marcasite iron(II) disulfide (under uniaxial strain of +2.4% in the [010] direction, other dimensions fixed) was studied in r²SCAN, where its mean electron mass equals 1.54 m_e.